Calculated properties

DFT (PBEsol) gives RuCuZn2 (Fm-3m, #225) (remark: without LO-TO splitting) a highest optical phonon frequency at Γ of 232 cm-1.
r²SCAN+rVV10 gives the (100) surface of CaZn2AlSi (I-4m2) (8.0 Å film) (remark: doubtful) an average DOS within approximately ±0.2 eV of the Fermi level of 0.353 states/eV per atom.
vdW-DF-C09 predicts that the (001) surface of AgPbAsS3 (P21/c) (10.8 Å film) has a calculated bandgap energy of 1.60 eV.
PBEsol+D3 predicts that Mg4SeSTe2 (I-4, #82) has a volume per atom of 28.3 Å3/atom.
DFT (PBEsol) gives Mg4Pt2AgPd5 (C2/m, #12) a volume per atom of 15.4 Å3/atom.
vdW-DF2 gives neutral V(Cu) in AgCu2Al2 (P4/mbm, #127) (40-atom host supercell, chemical potentials taken from the elemental phases) (remark: doubtful: it includes the strain energy of another functional's geometry) a formation enthalpy of -0.32 eV.
DFT (PBEsol) gives neutral F(i) in FrTl2F7 (Cmmm, #65) (30-site supercell) a calculated width of the largest electronic gap close to EF of 1.396 eV and a calculated energy separation between the highest filled and lowest empty states of 0.548 eV.
DFT (r2SCAN) gives the (110) surface of GaAlAsSb (Pmc21, #26) (thickness t = 14.4 Å) a CBM depth below vacuum of 3.92 eV.